According to DFT-r2SCAN, CsIO3 (Pmn2_1) has a CBM effective mass of 0.67 m_e.
According to r²SCAN+U, BaCoNb2O8 (P-1) has a CBM effective mass of 26.00 m_e.
At the DFT-r2SCAN level, AgF5Sc (Immm) shows a CBM effective mass of 13.00 m_e.
At the r²SCAN+rVV10 level, AgBaPS4 (I-4) shows a CBM effective mass of 2.70 m_e.
According to DFT-r2SCAN, Al4CdP4Se (R3m) has a CBM effective mass of 0.38 m_e.
At the r²SCAN+rVV10 level, C5H18B9N (P-1) shows a CBM effective mass of 5.50 m_e.
At the DFT-r2SCAN level, KAsO2 (Pbcm) shows a CBM effective mass of 2.30 m_e.
According to r²SCAN+rVV10, NaSr2InCl8 (P2/m) has a CBM effective mass of 1.00 m_e.
According to r²SCAN+U, BaCoF4 (I4/mcm) has a CBM effective mass of 5.20 m_e.
At the DFT-r2SCAN level, γ-SnF2 (P41212) shows a CBM effective mass of 0.71 m_e.
According to r²SCAN+rVV10, Cs2GeTeS2 (C2/m) has a CBM effective mass of 2.30 m_e.
At the r²SCAN+rVV10 level, C16H13ClO3 (P-1) shows a CBM effective mass of 11.00 m_e.
At the r²SCAN+rVV10 level, C24H21F2NO3 (P1) shows a CBM effective mass of 7.30 m_e.
At the r²SCAN+U level, Cl3LiV (C2/m) shows a CBM effective mass of 4.80 m_e.
At the r²SCAN+rVV10 level, CdCs3I4NO3 (Pnma) shows a CBM effective mass of 7.50 m_e.
At the DFT-r2SCAN level, CdO5Se2 (C2/c) shows a CBM effective mass of 1.30 m_e.
According to r²SCAN+U, Cr3H6KO14S2 (R-3m) has a CBM effective mass of 2.70 m_e.
According to r²SCAN+rVV10, BiOS2Y (P4/nmm) has a CBM effective mass of 0.20 m_e.
At the DFT-r2SCAN level, Ruddlesden-Popper Al2La2O7Sr (I4/mmm) shows a CBM effective mass of 0.94 m_e.
At the r²SCAN+U level, CuCdCr4O8 (I-4m2) shows a CBM effective mass of 22.00 m_e.
At the DFT-r2SCAN level, Ag2Ba2F2SSe (P4mm) shows a CBM effective mass of 0.40 m_e.
According to DFT-r2SCAN, H8Li6Mg (Fm-3m) has a CBM effective mass of 0.71 m_e.
According to r²SCAN+rVV10, K8As2Te (Immm) has a CBM effective mass of 0.22 m_e.
According to r²SCAN+rVV10, Hg2GeTe4 (I-4) has a CBM effective mass of 0.08 m_e.
At the DFT-r2SCAN level, C6CuFeK2N6 (C2/m) shows a CBM effective mass of 20.00 m_e.
According to DFT-r2SCAN, O8RbS2Sc (P-3m1) has a CBM effective mass of 1.60 m_e.
According to r²SCAN+rVV10, C13H8Br2INO (P-1) has a CBM effective mass of 7.70 m_e.
According to DFT-HSE06, NiTi2S4 (C2/m) has a CBM effective mass of 0.87 m_e.
According to r²SCAN+rVV10, C14H14CdCl2N2O (P-1) has a CBM effective mass of 14.00 m_e.
At the r²SCAN+rVV10 level, C15H8ClFO2 (P-1) shows a CBM effective mass of 4.80 m_e.
At the DFT-r2SCAN level, Bi2ClLuO4 (P4/mmm) shows a CBM effective mass of 0.29 m_e.
At the r²SCAN+rVV10 level, BBr2C9Cl5F2N2 (P-1) shows a CBM effective mass of 8.80 m_e.